{"compound": "gas-phase dissociation TiCl(OMe)2⁻ → TiCl(OMe) + OCH3⁻", "method": "ωB97M-V//ωB97X-D3(BJ)", "remark": "not checked against measurements; a ground state's spin is unsure", "dissociation energy at 0 K [eV]": 3.66}
{"compound": "gas-phase dissociation PhCN → C7H4N (SMILES N#Cc1[c]cccc1) + H", "system": "parent molecule: benzonitrile", "method": "B2GP-PLYP-D3(BJ)//ωB97X-D3(BJ)", "remark": "not checked against measurements", "bond dissociation energy at 0 K [eV]": 4.84}
{"compound": "a-InGaZnO4 (cooling rate 3 K/ps)", "system": "Zn atom (bonded to 4 O; 3.04 Å from the defect) at interstitial H (charge -1; as H on metal; nearest metals In at 1.9 Å, In at 2.0 Å, Ga at 2.7 Å, Ga at 2.8 Å and Zn at 3.0 Å)", "method": "HSE06 on r2SCAN geometries", "remark": "such values missed their lab check; a learned potential made the glass; usually not the lowest form at this charge", "quadrupole coupling C_Q of ⁶⁷Zn [MHz]": -19.7}
{"compound": "interstitial Ba atom in OSG (SiCOH) with two methyl groups per three Si atoms", "system": "charge +2, mean over cells", "method": "DD-PBE0 on r2SCAN geometries", "remark": "not checked against measurements; the glass is a bond-switching model; a saddle is unconfirmed", "barrier to migrate 10 Å from its lowest site [eV]": 1.74}
{"compound": "amorphous In-Ga-Zn-O (In:Ga:Zn = 4:2:3)", "system": "In atom (with a share of the trapped electrons; neighbours O at 2.10, 2.18, 2.21 and 2.22 Å; nearest metal Ga at 2.91 Å; 4.66 Å from the defect) at interstitial H (charge -1; as a hydroxyl; nearest metals Ga at 2.4 Å, Zn at 2.5 Å, Ga at 2.8 Å, Ga at 2.9 Å and In at 3.0 Å)", "method": "HSE06 on r2SCAN geometries", "remark": "such values missed their lab check, which had only other elements; a learned potential made the glass; it may ionize in a larger cell; metals trap two of the electrons, and in HSE06 such forms are almost never as stable as charge +1; includes a lasting rearrangement of the glass; the sign means little, as η is near 1", "quadrupole coupling C_Q of ¹¹⁵In [MHz]": -310, "field-gradient asymmetry η": 0.99}
{"compound": "zinc(II) selenide (ZnSe)", "system": "As interstitial defect (As_i)", "method": "DFT (r2SCAN)", "Bader charge of the As atom (defect charge +2) [e]": 0.31, "Bader charge of the As atom (defect charge +1) [e]": 0.10, "Bader charge of the As atom (defect charge 0) [e]": -0.27, "Bader charge of the As atom (defect charge -1) [e]": -0.49}
{"compound": "a-HfO2 with an OH site density of 6.7 sites/nm²", "system": "reaction O-H* + Hf(NMe2)4 → O-Hf(NMe2)3* + HNMe2 (Hf(NMe2)4 = tetrakis(dimethylamido)hafnium) at a full inhibitor layer of 1,2,4-triazole (bound by triazole + OH* → C2H2N3* + H2O; 4.2 per nm²), 1.19 nm² cell", "method": "r2SCAN+rVV10", "remark": "one patch of a glass that a learned potential made", "reacting H-N distance at the transition state [Å]": 1.48, "reacting Hf-O distance at the transition state [Å]": 4.58, "reacting O-H distance at the transition state [Å]": 1.15, "reacting Hf-N distance at the transition state [Å]": 2.29}
{"compound": "NH2- and NH-covered beta-phase Si3N4(0001) (6.0 and 6.0 per nm², respectively)", "system": "surface N atom (bonded to 2 H and Si, and to Ta of the adsorbate; donating 2 H bonds to N; level with the adsorbate-free surface's top heavy atom) beside intact adsorbed TaF5, coverage 0.67 per nm²", "method": "PBEsol ΔSCF on r2SCAN+rVV10 geometries", "remark": "its lab check passed, but had no case like this", "core-level N 1s binding energy (from the vacuum level of the adsorbate-free surface, calibrated to one measured line) [eV]": 402.87, "core-level N 1s binding-energy shift (relative to the substrate's own line) [eV]": 2.32}
{"compound": "α-cristobalite SiO2(101) surface with 4.9 single silanol groups per nm²", "system": "band of the torsion of OH bonded to Si (mixed with the bend of OH bonded to two Hf; one mode per cell) at the reacting site after the step Hf-O-H* + HfCl4 → Hf-O-HfCl3* + HCl (earlier: HfCl4 binds at O-H and loses Cl as HCl, then H2O replaces the grafted group's Cl with OH, releasing HCl (three times)), 1.6 nm² cell", "method": "rev-vdW-DF2", "remark": "not checked against measurements; the product may have lower forms; less sure, as it couples to atoms that were held", "infrared intensity (per cell, field normal to the surface) [km/mol]": 0.2}
{"compound": "TaN(001)/a-SiO2/TaN(001) MIM structure with 4.0 added oxygen atoms per nm²", "system": "model's 22 Ta atoms bonded to five N and one O in the electrode in a stack", "method": "PBEsol on r2SCAN geometries", "remark": "atoms' shifts narrowly missed their lab check; one small model of the interface", "mean initial-state Ta 4f binding-energy shift (relative to the mean line inside the electrode) [eV]": 0.40, "lowest initial-state Ta 4f binding-energy shift (relative to the mean line inside the electrode) [eV]": 0.08, "highest initial-state Ta 4f binding-energy shift (relative to the mean line inside the electrode) [eV]": 0.71}
{"compound": "amorphous Al3Ni", "system": "melt-quenched, atoms at rest", "method": "LDA + Kubo-Greenwood on PBEsol geometries", "remark": "the same calculation in r2SCAN missed its lab check on glasses; not fully relaxed; a learned potential made the glass", "residual resistivity [μΩ cm]": 73.0}
{"compound": "amorphous GaZnO_x (Ga/Zn = 5/1)", "system": "Ga atom (bonded to 4 O; 3.96 Å from the defect) at interstitial H (charge +1; as a hydroxyl; nearest metals Ga at 2.5 Å, Zn at 2.6 Å, Ga at 2.8 Å, Ga at 3.4 Å and Zn at 3.5 Å)", "method": "HSE06 on r2SCAN geometries", "remark": "such values missed their lab check; a learned potential made the glass; includes a lasting rearrangement of the glass", "quadrupole coupling C_Q of ⁷¹Ga [MHz]": 21.1}
{"compound": "Al3Sc", "space_group": "Pm-3m", "system": "free-standing 0.72 nm thick (110) film, 5 atomic layers, both faces Al-terminated, with 4.2 N atoms/nm² adsorbed in an ordered layer on the top face, 300 K, current along [001], by projection on atomic spheres", "method": "DFT (r2SCAN)", "share of the ballistic conductance (on the adsorbed N) [%]": 6.2, "share of the ballistic conductance (layer 1 from the top, Al) [%]": 7.9, "share of the ballistic conductance (layer 2 from the top, Al/Sc) [%]": 25.9, "share of the ballistic conductance (layer 3 from the top, Al) [%]": 7.7, "share of the ballistic conductance (layer 4 from the top, Al/Sc) [%]": 40.4, "share of the ballistic conductance (layer 5 from the top, Al) [%]": 11.9}
{"compound": "gas-phase reaction B(OEt)3 + NH3 → B(NH2)(OEt)2 + EtOH", "method": "r2SCAN-D4//PBE0-D3(BJ)", "remark": "not checked against measurements; the barrier from the reactants' complex may be much higher", "activation enthalpy at 298 K (one step, from separated reactants) [kJ/mol]": 93.0}
{"compound": "aluminium nitride (AlN)", "space_group": "P63mc, hexagonal", "system": "N-site O at an a+c mixed threading dislocation (TMD), Burgers vector 1/3⟨11-23⟩, line along [0001], glide plane (1-100), lowest core structure found, one defect per 10.0 Å of line", "method": "HSE06 on r2SCAN geometries", "remark": "the same calculation in r2SCAN missed its lab check in Si; may not be converged with the cell's size", "binding energy to the dislocation (positive if they attract, charge +1) [eV]": 1.66, "binding energy to the dislocation (positive if they attract, charge -1) [eV]": 4.63}
{"compound": "aqueous conversion of [MoO3(C2H3O2)(OH)]²⁻ (trigonal bipyramidal, singlet, ligand bound by 1 carboxyl O) to [MoO3(C2H3O2)(OH)(H2O)]²⁻ (octahedral, singlet, ligand bound by 1 carboxyl O)", "system": "balanced by liquid water; ligand, in any protonation state: acetate", "method": "ωB97M-V/SMD//B3LYP-D4 with 12 explicit outer waters and a learned potential's vibrations", "remark": "not checked against measurements; unsure by about 10 kJ/mol; a species often fell apart among outer waters", "standard Gibbs energy change at 25 °C [kJ/mol]": 9.0}
{"compound": "MeOH adsorbed on a free monolayer of MoS2, with one top S in 16 missing", "system": "coverage 0.72 per nm², intact", "method": "HSE06-D3//r2SCAN+rVV10", "remark": "not checked against measurements", "adsorption energy (negative if bound) [eV]": -0.33}
{"compound": "gallium(III) phosphide (GaP)", "system": "migration of the O interstitial, path: the lowest for long-range travel, charge 0", "method": "hybrid DFT (HSE06)", "remark": "not checked against measurements", "migration barrier [eV]": 2.51, "migration volume (positive if pressure raises the barrier) [Å³]": -1.0, "slope of the migration barrier with tensile biaxial strain in the (001) plane (minimum over orientations) [meV/%]": -15, "slope of the migration barrier with tensile biaxial strain in the (001) plane (maximum over orientations) [meV/%]": 50, "slope of the migration barrier with tensile strain under uniaxial stress along [110] (minimum over orientations) [meV/%]": -8, "slope of the migration barrier with tensile strain under uniaxial stress along [110] (maximum over orientations) [meV/%]": 42}
{"compound": "uncovered (111) face of rhodium", "system": "surface Rh atom (bonded to 9 Rh, and to Cl and Mo of the adsorbate; 0.1 Å above the adsorbate-free surface's top heavy atom) beside intact adsorbed MoO2Cl2, coverage 1.01 per nm²", "method": "r2SCAN ΔSCF on r2SCAN+rVV10 geometries", "remark": "its lab check passed, but had no case like this; at best metastable, as a reacted form is lower", "core-level Rh 3d5/2 binding energy (from the Fermi level, calibrated to one measured line) [eV]": 307.19, "core-level Rh 3d5/2 binding-energy shift (relative to the substrate's own line) [eV]": -0.03, "initial-state part of the Rh 3d5/2 shift (relative to the substrate's own line) [eV]": -0.14, "final-state (screening) part of the Rh 3d5/2 shift (relative to the substrate's own line) [eV]": 0.11}
{"compound": "ScAl7N8", "space_group": "Cm, monoclinic", "system": "W incorporated on the Al sublattice (W_Al), an ordered alloy, on the 2a site with 4 N neighbours at a mean 1.91 Å", "method": "hybrid DFT (HSE06)", "distance from the W atom to its nearest neighbour, N (charge +3) [Å]": 1.85, "displacement of the W atom from the lattice site (charge +3) [Å]": 0.06, "distance from the W atom to its nearest neighbour, N (charge +2) [Å]": 1.91, "displacement of the W atom from the lattice site (charge +2) [Å]": 0.17, "distance from the W atom to its nearest neighbour, N (charge +1) [Å]": 1.94, "displacement of the W atom from the lattice site (charge +1) [Å]": 0.30}
{"compound": "bare Ru(0001)", "system": "RuO4 adsorbed on a full inhibitor layer of ethanethiol (bound by EtSH → C2H5S* + ½ H2; 6.3 per nm²), 1.57 nm² cell", "method": "optB88-vdW//r2SCAN+rVV10", "remark": "not checked against measurements; it binds more strongly between the inhibitors; the adsorbed precursor is ionized, so this holds only at about one per cell", "molecular adsorption energy (negative if bound) [eV]": -1.16}
{"compound": "NH3 on a Si(100)-(2×1) slab whose dimer atoms each carry one H", "system": "coverage 0.85 per nm², intact", "method": "rev-vdW-DF2//r2SCAN+rVV10", "remark": "not checked against measurements", "adsorption energy (negative if bound) [eV]": -0.24}
{"compound": "the aqueous cleavage of the Si-O bond of Si(OSiH3)F2-OSiH3 (a cluster model of SiO2) by water", "system": "3 further explicit waters, in pure water, associative path", "method": "ωB97M-V/SMD//B3LYP-D4", "remark": "this method missed its lab check", "Gibbs energy of the fourth transition state relative to the separated reactants (Si-O breaks, 25 °C) [kJ/mol]": 43.2, "Gibbs energy of the product complex relative to the separated reactants (25 °C) [kJ/mol]": 27.4}
{"compound": "adsorbed MoH on silicon-terminated MoSi2(10-11) (hexagonal polymorph)", "method": "rev-vdW-DF2", "shortest bond from adsorbate Mo to surface Si [Å]": 2.35, "shortest bond from adsorbate Mo to surface Mo [Å]": 2.58, "Mo-H bond length within the adsorbate [Å]": 1.75}
{"compound": "substitutional Ag impurity at a lattice site 1.5 Å beneath the (100) surface of W", "method": "rev-vdW-DF2", "height of Ag above the clean surface's top atoms [Å]": -1.04, "displacement of Ag from the lattice site [Å]": 0.44, "distance from Ag to the nearest W [Å]": 2.89, "Bader charge of Ag [e]": -0.47, "largest displacement of a host atom [Å]": 0.68}
{"compound": "aqueous cleavage of the Sn-O bond of Sn(OH)3-OSn(OH)3 (a cluster model of SnO2) by oxalic acid", "system": "3 further explicit waters, etchant at 1 mol/L, a path on which the metal first binds the new group", "method": "LC-ωPBE-D3(BJ)/SMD//B3LYP-D4", "remark": "this method missed its lab check; the change with temperature is unreliable; rough, as its top isn't a saddle; the metal has fewer neighbors than in many solids, so may react far more easily than its film; the metal may hold too few waters; ωB97M-V's barriers on metals are below measured ones; forms with a further bridge, which can be much lower, were left out", "log10 of the Eyring rate per bond in s⁻¹ (80 °C, 1 mol/L of etchant)": 3.9}
{"compound": "bare cubic TaN(100), distorted", "system": "Mo atom (in F6Mo; bonded to 6 F, and to N and Ta of the surface) of reacted MoF6 (split into F5Mo (on N and Ta) and F (on Ta)), coverage 0.65 per nm²", "method": "PBEsol ΔSCF on r2SCAN+rVV10 geometries", "remark": "its lab check passed, but had no case like this; the thin slab distorts; the surface is metastable, as it has a lower form; the slab is probably too thin, so it may be 0.4 eV off; its calibration, in a metal, may not carry over; other products may be lower; less sure for a transition metal in a compound", "core-level Mo 3d5/2 binding energy (from the Fermi level, calibrated to one measured line) [eV]": 229.66}
{"compound": "supported W_2 cluster on bare GaAs(110)", "system": "lowest form found, including any reaction with the surface", "method": "DFT (PBEsol)", "remark": "the same calculation in r2SCAN+rVV10 missed its lab check; it reacts with the surface, and a lower structure may well be missing", "binding energy per atom against isolated adatoms (positive if bound) [eV]": 1.61, "energy per atom relative to the bulk metal [eV]": 2.58, "binding energy per atom against free atoms (positive if bound) [eV]": 6.56}
{"compound": "uncovered (110) face of molybdenum", "system": "C atom (in C2H6N; bonded to 3 H and N; one of 2 alike) of reacted Mo(NtBu)2(NMe2)2 (split into C10H24MoN3 (on Mo) and C2H6N (on Mo)), coverage 0.65 per nm²", "method": "PBEsol ΔSCF on r2SCAN+rVV10 geometries", "remark": "not checked against measurements; other products may be lower", "core-level C 1s binding-energy shift (relative to C bonded to 3 H and N in gaseous Mo(NtBu)2(NMe2)2, after adding the adsorbate-free surface's work function) [eV]": -0.60}
{"compound": "CoAl", "space_group": "Pm-3m", "system": "free-standing 0.46 nm diameter [110] nanowire, 6 atoms per repeat, as Al3Co3", "method": "r2SCAN on rescaled PBEsol geometries", "remark": "partly reconstructed from the ideal cut", "largest atomic magnetic moment [μB]": 1.85, "lowest atomic magnetic moment (negative if opposed to the largest) [μB]": -0.06, "net sum of the atomic magnetic moments (per 6-atom cell) [μB]": 4.35}
{"compound": "gaseous HfCpCl3", "system": "name: trichloro(cyclopentadienyl)hafnium", "method": "ωB97M-V//ωB97X-D3(BJ)", "Hf 5d share of the extra electron's orbital in the relaxed anion [%]": 50, "C 2p share of the extra electron's orbital in the relaxed anion [%]": 24, "Cl 3p share of the extra electron's orbital in the relaxed anion [%]": 13, "share of the extra electron's orbital in the relaxed anion that lies outside the free atoms' occupied shells [%]": 12, "root-mean-square radius of the extra electron's orbital in the relaxed anion [Å]": 2.0}
{"compound": "β-gallia", "system": "migration of the Al interstitial, path: the lowest for long-range travel along one line, charge +3", "method": "hybrid DFT (HSE06)", "remark": "a rival form or path lies close; not checked against measurements", "migration volume (positive if pressure raises the barrier) [Å³]": -0.2, "slope of the migration barrier with tensile biaxial strain in the (001) plane [meV/%]": -27, "slope of the migration barrier with tensile strain under uniaxial stress along [100] [meV/%]": 33}